DFT results

Within r2SCAN+rVV10, a surface Ru atom (bonded to 9 Ru, and to Cl and W of the adsorbate; 0.1 Å above the adsorbate-free surface's top heavy atom; one of 2 alike) beside reacted WCl5 (split into Cl3W (on Ru) and 2 × Cl (on Ru)) on bare Ru(0001) (coverage 0.99 per nm²) (remark: other products may be lower) is found to have a lower end of the Ru–Ru bond-length range of 2.60 Å, a Ru-Ru bond length (max) of 2.90 Å, a substrate–adsorbate bond distance d(Ru–Cl) of 2.48 Å and a substrate–adsorbate bond distance d(Ru–W) of 2.58 Å.